Relaxed structures from a DFT study of the etch step *Hf + *OH + HCl(g) → *Hf-Cl + H2O(g) (HCl turning OH into H2O) on aminated monoclinic HfO2(001), with 3.8 bridging NH2 and 3.8 bridging OH per nm²

They can include metastable forms and reference structures, such as a clean host or a free molecule. Learned potentials proposed many of the starting structures, and made any amorphous part.

A slab (ClH23Hf32N8O63), relaxed in r2SCAN+rVV10 with the first 40 atoms held:
127
Lattice="10.179 0 0 0 10.3684 0 0 0 27.5" pbc="T T F"
H 9.373 1.047 6
H 4.284 1.05 6.001
H 4.287 6.232 6
H 9.374 6.232 6.001
H 3.098 2.048 6.49
H 8.188 2.046 6.488
H 3.101 7.231 6.486
H 8.187 7.23 6.488
N 3.767 1.36 6.815
N 8.857 1.359 6.814
N 3.769 6.543 6.813
N 8.856 6.543 6.815
O 4.429 3.962 7.258
O 9.518 3.962 7.258
O 4.428 9.146 7.258
O 9.518 9.146 7.258
H 0.518 0.019 7.366
H 5.608 0.019 7.365
H 0.519 5.203 7.365
H 5.607 5.203 7.37
O 1.145 0.739 7.639
O 6.234 0.739 7.64
O 1.146 5.925 7.638
O 6.234 5.923 7.642
Hf 2.993 4.974 8.156
Hf 8.082 4.974 8.157
Hf 2.992 10.159 8.157
Hf 8.082 10.158 8.157
Hf 5.071 2.413 8.383
Hf 10.161 2.412 8.382
Hf 5.071 7.597 8.383
Hf 10.16 7.596 8.383
O 1.775 3.385 8.637
O 6.864 3.384 8.637
O 1.775 8.568 8.637
O 6.864 8.569 8.637
O 3.574 1.24 9.471
O 8.664 1.239 9.47
O 3.574 6.424 9.47
O 8.663 6.423 9.471
O 4.038 3.895 9.78
O 9.126 3.898 9.772
O 4.04 9.082 9.776
O 9.125 9.08 9.776
O 0.78 1.696 10.331
O 5.882 1.673 10.311
O 0.78 6.881 10.331
O 5.88 6.855 10.317
Hf 2.462 2.778 10.662
Hf 7.553 2.773 10.653
Hf 2.466 7.961 10.659
Hf 7.55 7.957 10.656
Hf 4.696 0.231 11.108
Hf 9.789 0.221 11.11
Hf 4.692 5.41 11.115
Hf 9.79 5.408 11.107
O 1.331 4.314 11.362
O 6.379 4.26 11.404
O 1.328 9.49 11.362
O 6.392 9.466 11.387
O 3.131 1.334 12.044
O 8.22 1.335 12.045
O 8.219 6.518 12.042
O 3.123 6.517 12.057
O 8.709 3.843 12.316
O 3.631 9.022 12.339
O 8.705 9.031 12.333
O 3.628 3.847 12.355
O 0.341 0.859 13.01
O 5.457 0.924 12.994
O 0.336 6.048 13.018
O 5.443 6.087 12.992
Hf 2.055 4.95 13.279
Hf 7.14 4.95 13.272
Hf 2.072 10.149 13.26
Hf 7.13 10.12 13.272
Hf 9.381 2.403 13.696
Hf 4.285 7.577 13.738
Hf 9.377 7.588 13.715
Hf 4.307 2.421 13.754
O 0.918 3.424 13.976
O 0.887 8.677 14.02
O 5.949 8.677 14.072
O 5.93 3.574 14.168
O 2.734 1.29 14.609
O 7.8 1.273 14.607
O 2.685 6.476 14.632
O 7.777 6.464 14.599
O 8.282 3.927 14.863
O 3.18 3.956 14.949
O 3.186 9.135 14.906
O 8.262 9.109 14.905
O 5.025 1.768 15.732
O 10.036 1.82 15.742
O 10.047 7.043 15.712
O 4.967 6.926 15.77
Hf 1.662 2.749 15.962
Hf 6.866 2.68 15.984
Hf 6.768 7.923 16.029
Hf 1.651 7.999 15.971
Hf 3.773 0.215 16.234
Hf 8.866 0.172 16.221
Hf 8.831 5.427 16.189
Hf 3.626 5.443 16.297
O 0.531 4.515 16.501
O 5.604 9.598 16.746
O 0.552 9.676 16.699
H 1.107 5.226 16.876
H 1.181 0.031 16.987
H 6.236 10.307 17.032
O 2.327 1.225 17.126
O 7.43 1.172 17.144
O 2.229 6.469 17.164
O 7.547 6.501 17.166
N 8.25 3.755 17.485
Cl 5.548 4.348 17.469
N 2.724 3.842 17.606
N 2.984 9.02 17.561
N 8.103 9.034 17.588
H 9.012 3.114 17.672
H 3.648 8.328 17.888
H 8.708 8.293 17.92
H 3.355 3.197 18.06
H 2.115 4.203 18.33
H 7.809 3.959 18.372
H 2.461 9.322 18.375
H 7.594 9.38 18.392
